| formula | case | functional | remark | result |
|---|---|---|---|---|
| an isolated pair of neutral O and Tl atoms | lowest electronic state found, classical scattering by the repulsive part of the potential, by centre-of-mass energy | scalar-relativistic r2SCAN | not checked against measurements | diffusion cross section at 100 eV 3.24 Å²; diffusion cross section at 300 eV 1.97 Å²; diffusion cross section at 1000 eV 1.01 Å²; diffusion cross section at 3000 eV 0.488 Å² |
| single gas-phase pair of neutral Rh and Lu atoms | classical trajectories on the repulsive branch of the lowest potential curve found, at the stated c.m. energy | scalar-relativistic LDA | not checked against measurements | diffusion cross section at 100 eV 4.58 Å²; diffusion cross section at 300 eV 3.13 Å²; diffusion cross section at 1000 eV 1.88 Å²; diffusion cross section at 3000 eV 1.07 Å² |
| single gas-phase pair of neutral P and In atoms | classical trajectories on the repulsive branch of the lowest potential curve found, at the stated c.m. energy | scalar-relativistic ωB97M-V | not checked against measurements | diffusion cross section at 100 eV 3.87 Å²; diffusion cross section at 300 eV 2.37 Å²; diffusion cross section at 1000 eV 1.25 Å²; diffusion cross section at 3000 eV 0.600 Å² |
| single gas-phase pair of neutral Mg and Br atoms | classical trajectories on the repulsive branch of the lowest potential curve found, at the stated c.m. energy | scalar-relativistic LDA | not checked against measurements; the basis may hold a barely bound electron too tightly | diffusion cross section at 300 eV 1.86 Å²; diffusion cross section at 1000 eV 0.927 Å²; diffusion cross section at 3000 eV 0.421 Å² |
| single gas-phase pair of neutral V and Te atoms | classical trajectories on the repulsive branch of the lowest potential curve found, at the stated c.m. energy | scalar-relativistic ωB97M-V | not checked against measurements | diffusion cross section at 100 eV 4.69 Å²; diffusion cross section at 300 eV 2.87 Å²; diffusion cross section at 1000 eV 1.47 Å²; diffusion cross section at 3000 eV 0.762 Å² |
| single gas-phase pair of neutral Kr and Ba atoms | classical trajectories on the repulsive branch of the lowest potential curve found, at the stated c.m. energy | scalar-relativistic PBE0 | not checked against measurements | diffusion cross section at 100 eV 6.03 Å²; diffusion cross section at 300 eV 3.56 Å²; diffusion cross section at 1000 eV 1.87 Å²; diffusion cross section at 3000 eV 0.981 Å² |
| single gas-phase pair of neutral H and Ag atoms | classical trajectories on the repulsive branch of the lowest potential curve found, at the stated c.m. energy | scalar-relativistic PBE0 | not checked against measurements | diffusion cross section at 100 eV 1.02 Å²; diffusion cross section at 300 eV 0.512 Å²; diffusion cross section at 1000 eV 0.188 Å²; diffusion cross section at 3000 eV 0.0600 Å² |
| single gas-phase pair of neutral H and K atoms | classical trajectories on the repulsive branch of the lowest potential curve found, at the stated c.m. energy | scalar-relativistic CCSD(T) | not checked against measurements; less sure, as one determinant describes the pair poorly | diffusion cross section at 300 eV 0.344 Å²; diffusion cross section at 1000 eV 0.0967 Å²; diffusion cross section at 3000 eV 0.0251 Å² |
| single gas-phase pair of neutral Na and Pb atoms | classical trajectories on the repulsive branch of the lowest potential curve found, at the stated c.m. energy | scalar-relativistic Hartree-Fock | not checked against measurements | diffusion cross section at 100 eV 4.00 Å²; diffusion cross section at 300 eV 2.42 Å²; diffusion cross section at 1000 eV 1.22 Å²; diffusion cross section at 3000 eV 0.607 Å² |
| single gas-phase pair of neutral Br and Pb atoms | classical trajectories on the repulsive branch of the lowest potential curve found, at the stated c.m. energy | scalar-relativistic MP2 | not checked against measurements | diffusion cross section at 100 eV 5.37 Å²; diffusion cross section at 300 eV 3.43 Å²; diffusion cross section at 1000 eV 1.96 Å²; diffusion cross section at 3000 eV 1.07 Å² |
| single gas-phase pair of neutral He and V atoms | classical trajectories on the repulsive branch of the lowest potential curve found, at the stated c.m. energy | scalar-relativistic r2SCAN | not checked against measurements | diffusion cross section at 100 eV 1.23 Å²; diffusion cross section at 300 eV 0.574 Å²; diffusion cross section at 1000 eV 0.218 Å²; diffusion cross section at 3000 eV 0.0699 Å² |
| single gas-phase pair of neutral N and Hf atoms | classical trajectories on the repulsive branch of the lowest potential curve found, at the stated c.m. energy | scalar-relativistic LDA | not checked against measurements | diffusion cross section at 100 eV 2.59 Å²; diffusion cross section at 300 eV 1.62 Å²; diffusion cross section at 1000 eV 0.838 Å²; diffusion cross section at 3000 eV 0.401 Å² |
| single gas-phase pair of neutral He and Ru atoms | classical trajectories on the repulsive branch of the lowest potential curve found, at the stated c.m. energy | scalar-relativistic LDA | not checked against measurements | diffusion cross section at 100 eV 1.51 Å²; diffusion cross section at 300 eV 0.793 Å²; diffusion cross section at 1000 eV 0.330 Å²; diffusion cross section at 3000 eV 0.117 Å² |
| single gas-phase pair of neutral La and Tl atoms | classical trajectories on the repulsive branch of the lowest potential curve found, at the stated c.m. energy | scalar-relativistic CCSD(T) | not checked against measurements | diffusion cross section at 100 eV 6.29 Å²; diffusion cross section at 300 eV 4.03 Å² |
| single gas-phase pair of neutral Cd and Ir atoms | classical trajectories on the repulsive branch of the lowest potential curve found, at the stated c.m. energy | scalar-relativistic MP2 | not checked against measurements | diffusion cross section at 100 eV 5.49 Å²; diffusion cross section at 300 eV 3.59 Å² |
| single gas-phase pair of neutral Ru and Tl atoms | classical trajectories on the repulsive branch of the lowest potential curve found, at the stated c.m. energy | scalar-relativistic CCSD(T) | not checked against measurements; less sure, as one determinant describes the pair poorly | diffusion cross section at 100 eV 5.62 Å²; diffusion cross section at 300 eV 3.63 Å²; diffusion cross section at 1000 eV 2.10 Å² |
| single gas-phase pair of neutral Br and Pt atoms | classical trajectories on the repulsive branch of the lowest potential curve found, at the stated c.m. energy | scalar-relativistic ωB97M-V | not checked against measurements | diffusion cross section at 100 eV 4.85 Å²; diffusion cross section at 300 eV 3.22 Å²; diffusion cross section at 1000 eV 1.84 Å²; diffusion cross section at 3000 eV 1.02 Å² |
| an isolated pair of neutral In and Ir atoms | lowest electronic state found, classical scattering by the repulsive part of the potential, by centre-of-mass energy | scalar-relativistic r2SCAN | not checked against measurements | diffusion cross section at 100 eV 5.53 Å²; diffusion cross section at 300 eV 3.64 Å²; diffusion cross section at 1000 eV 2.10 Å²; diffusion cross section at 3000 eV 1.19 Å² |
| single gas-phase pair of neutral S and Sc atoms | classical trajectories on the repulsive branch of the lowest potential curve found, at the stated c.m. energy | scalar-relativistic LDA | not checked against measurements | diffusion cross section at 100 eV 3.21 Å²; diffusion cross section at 300 eV 1.92 Å²; diffusion cross section at 1000 eV 0.871 Å²; diffusion cross section at 3000 eV 0.382 Å² |
| single gas-phase pair of neutral Mg and Sb atoms | classical trajectories on the repulsive branch of the lowest potential curve found, at the stated c.m. energy | scalar-relativistic CCSD(T) | not checked against measurements; less sure, as one determinant describes the pair poorly; the basis may hold a barely bound electron too tightly | diffusion cross section at 3000 eV 0.538 Å² |
| single gas-phase pair of neutral C and Nb atoms | classical trajectories on the repulsive branch of the lowest potential curve found, at the stated c.m. energy | scalar-relativistic Hartree-Fock | not checked against measurements | diffusion cross section at 100 eV 2.46 Å²; diffusion cross section at 300 eV 1.45 Å²; diffusion cross section at 1000 eV 0.676 Å²; diffusion cross section at 3000 eV 0.294 Å² |
| single gas-phase pair of neutral As and Cd atoms | classical trajectories on the repulsive branch of the lowest potential curve found, at the stated c.m. energy | scalar-relativistic ωB97M-V | not checked against measurements | diffusion cross section at 100 eV 4.54 Å²; diffusion cross section at 300 eV 2.94 Å²; diffusion cross section at 1000 eV 1.63 Å²; diffusion cross section at 3000 eV 0.852 Å² |
| single gas-phase pair of neutral Ni and Os atoms | classical trajectories on the repulsive branch of the lowest potential curve found, at the stated c.m. energy | scalar-relativistic r2SCAN | not checked against measurements | diffusion cross section at 100 eV 4.05 Å²; diffusion cross section at 300 eV 2.69 Å²; diffusion cross section at 1000 eV 1.58 Å²; diffusion cross section at 3000 eV 0.894 Å² |
| single gas-phase pair of neutral S and Kr atoms | classical trajectories on the repulsive branch of the lowest potential curve found, at the stated c.m. energy | scalar-relativistic PBE0 | not checked against measurements | diffusion cross section at 100 eV 3.96 Å²; diffusion cross section at 300 eV 2.32 Å²; diffusion cross section at 1000 eV 1.11 Å²; diffusion cross section at 3000 eV 0.523 Å² |
| single gas-phase pair of neutral C and Lu atoms | classical trajectories on the repulsive branch of the lowest potential curve found, at the stated c.m. energy | scalar-relativistic LDA | not checked against measurements | diffusion cross section at 100 eV 2.50 Å²; diffusion cross section at 300 eV 1.53 Å²; diffusion cross section at 1000 eV 0.764 Å²; diffusion cross section at 3000 eV 0.358 Å² |
| single gas-phase pair of neutral Mg and Ta atoms | classical trajectories on the repulsive branch of the lowest potential curve found, at the stated c.m. energy | scalar-relativistic LDA | not checked against measurements | diffusion cross section at 100 eV 3.78 Å²; diffusion cross section at 300 eV 2.21 Å²; diffusion cross section at 1000 eV 1.13 Å²; diffusion cross section at 3000 eV 0.571 Å² |
| single gas-phase pair of neutral W and Tl atoms | classical trajectories on the repulsive branch of the lowest potential curve found, at the stated c.m. energy | scalar-relativistic ωB97M-V | not checked against measurements | diffusion cross section at 100 eV 5.92 Å²; diffusion cross section at 300 eV 3.85 Å²; diffusion cross section at 1000 eV 2.27 Å²; diffusion cross section at 3000 eV 1.33 Å² |
| single gas-phase pair of neutral Rb and Pt atoms | classical trajectories on the repulsive branch of the lowest potential curve found, at the stated c.m. energy | scalar-relativistic CCSD(T) | not checked against measurements | diffusion cross section at 100 eV 5.00 Å²; diffusion cross section at 300 eV 3.30 Å²; diffusion cross section at 1000 eV 1.91 Å²; diffusion cross section at 3000 eV 1.05 Å² |
| single gas-phase pair of neutral Rb and In atoms | classical trajectories on the repulsive branch of the lowest potential curve found, at the stated c.m. energy | scalar-relativistic PBE0 | not checked against measurements | diffusion cross section at 100 eV 5.19 Å²; diffusion cross section at 300 eV 3.20 Å²; diffusion cross section at 1000 eV 1.79 Å²; diffusion cross section at 3000 eV 0.936 Å² |
| single gas-phase pair of neutral Se and Nb atoms | classical trajectories on the repulsive branch of the lowest potential curve found, at the stated c.m. energy | scalar-relativistic PBE0 | not checked against measurements | diffusion cross section at 100 eV 4.62 Å²; diffusion cross section at 300 eV 2.86 Å²; diffusion cross section at 1000 eV 1.51 Å²; diffusion cross section at 3000 eV 0.809 Å² |
| single gas-phase pair of neutral Si and Ag atoms | classical trajectories on the repulsive branch of the lowest potential curve found, at the stated c.m. energy | scalar-relativistic MP2 | not checked against measurements | diffusion cross section at 100 eV 3.65 Å² |
| single gas-phase pair of neutral N and Zn atoms | classical trajectories on the repulsive branch of the lowest potential curve found, at the stated c.m. energy | scalar-relativistic PBE0 | not checked against measurements | diffusion cross section at 100 eV 2.14 Å²; diffusion cross section at 300 eV 1.19 Å²; diffusion cross section at 1000 eV 0.579 Å²; diffusion cross section at 3000 eV 0.250 Å² |